DFT results

| Formula | Space group | Functional | Remark | Highest zone-center phonon [cm⁻¹] |
|---|---|---|---|---|
| Pt₂ZrSSe₅ | P3m1 | GFN1-xTB (tight binding) | doubtful: it relaxed to a cell whose proportions differ from the given one's by over 8%; without LO-TO splitting | 263 |